DFT results

Within r²SCAN, rhombohedral beryllium monosulfide (space group R3m) is found to have an electronic part of the relative permittivity (ε_el) of 4.94, a lattice contribution to the permittivity ε_latt of 2.11, a refr. index of 2.22, a linear birefringence of 0.003, a reflectance R (hν < E_g) of 0.144 and an electronic part of the polarisability (α_el) of 3.91 Å³ per formula unit.
LaAsO3 (space group P21/c) was studied in r²SCAN, where its electronic part of the relative permittivity (ε_el) equals 4.21, its lattice contribution to the permittivity ε_latt equals 10.2, its refr. index equals 2.05, its linear birefringence equals 0.086, its reflectance R (hν < E_g) equals 0.119 and its electronic part of the polarisability (α_el) equals 9.36 Å³ per formula unit.
Within r2SCAN and r2SCAN+rVV10, orthorhombic Ba2AlSbSe5 (space group Cmc2_1) is found to have an electronic part of the relative permittivity (ε_el) of 7.06, a lattice contribution to the permittivity ε_latt of 69.9, a refr. index of 2.66, a linear birefringence of 0.321, a reflectance R (hν < E_g) of 0.205 and an electronic part of the polarisability (α_el) of 41.9 Å³ per formula unit.
monoclinic CaAgScS3 (space group P2_1/m) was studied in r²SCAN, where its electronic part of the relative permittivity (ε_el) equals 6.83, its lattice contribution to the permittivity ε_latt equals 15.0, its refr. index equals 2.61, its linear birefringence equals 0.155, its reflectance R (hν < E_g) equals 0.199 and its electronic part of the polarisability (α_el) equals 19.4 Å³ per formula unit.